PET-OMat-S (machine-learned potential) run on tetragonal PdIr2 [I4/mmm, no. 139], +1.6% biaxial strain in the (001) plane, other dimensions held finished: min. optical phonon freq. at Γ (imag. as negative) = 109.5 cm-1
r2SCAN run on In3GaNAs3 [Pmm2] finished: min. optical phonon freq. at Γ (imag. as negative) = -65.79 cm-1
MACE-MPA-0 (machine-learned potential) run on Ag4AlGa3O8 [P-3m1] finished: min. optical phonon freq. at Γ (imag. as negative) = 27.01 cm-1
GFN1-xTB (tight binding) run on cubic ordered AlSb0.25As0.75 [P-43m, no. 215], +0.75% biaxial strain in the (001) plane finished: min. optical phonon freq. at Γ (imag. as negative) = 13.19 cm-1
LDA run on tetragonal Al2O2Se [I4/mmm, no. 139] finished: min. optical phonon freq. at Γ (imag. as negative) = -92.73 cm-1
AM05 run on rhombohedral ordered AlP0.5Sb0.5 [R3m, no. 160] finished: min. optical phonon freq. at Γ (imag. as negative) = 71.84 cm-1
PBEsol run on orthorhombic ordered Ba0.5Sr0.5TiO3 [Amm2, no. 38], +3% biaxial strain in the (001) plane finished: min. optical phonon freq. at Γ (imag. as negative) = -222.4 cm-1, direction-averaged optical dielectric constant = 6.118, zero-frequency electronic refractive index (directional average) = 2.473 [measured: Ba0.5Sr0.5TiO3 (alloy, Pm-3m): electronic permittivity = 5.43 (298 K, square of refractive index, film deposited at 25% OMR, refractive index squared), refractive index = 2.45 (film, at 470 nm, 298 K)]
MACE-MPA-0 (machine-learned potential) run on cubic CsPbF3 [Pm-3m], +1.5% biaxial strain in the (001) plane, other dimensions held finished: min. optical phonon freq. at Γ (imag. as negative) = -37.89 cm-1
PET-MAD-S 1.6 (machine-learned potential) run on Al3InN4 [P-43m] finished: min. optical phonon freq. at Γ (imag. as negative) = 206.9 cm-1
PBE run on SnSe2, two-dimensional structure, +3% biaxial strain in its plane finished: min. optical phonon freq. at Γ (imag. as negative) = 103.6 cm-1
SevenNet-l3i5+D3(BJ) (machine-learned potential) run on Ca2HfZrO6 [P4/mmm] finished: min. optical phonon freq. at Γ (imag. as negative) = -162.9 cm-1
PBEsol run on GeSe, two-dimensional structure, +1.5% biaxial strain in its plane finished: min. optical phonon freq. at Γ (imag. as negative) = 70.79 cm-1
rigid-ion Morse (force field) run on cubic ZrSiO4 [F-43m, no. 216], -0.5% biaxial strain in the (110) plane finished: min. optical phonon freq. at Γ (imag. as negative) = 57.72 cm-1
PBEsol run on hexagonal NbNaSe2 [P6_3/mmc, no. 194], +2.4% biaxial strain in the (0001) plane finished: min. optical phonon freq. at Γ (imag. as negative) = 39.25 cm-1
vdW-DF2 run on orthorhombic WTaN2 [Pmm2, no. 25] finished: min. optical phonon freq. at Γ (imag. as negative) = 118.6 cm-1
PET-MAD-S 1.6 (machine-learned potential) run on tetragonal ordered CdSe0.8Te0.2 [I-4m2, no. 119] finished: min. optical phonon freq. at Γ (imag. as negative) = 32.92 cm-1